First-principles data

crystal & symmetry & system & method & electron effective mass m* [mₑ] \\
\hline
yttrium tantalate (YTaO4) & P21 & (001)-plane biaxial strain: +2%, cell clamped out of plane & PBEsol & 1.40 \\
ordered Ge1.5Sn1.5N4 & P-6 & - & PBEsol & 0.16 \\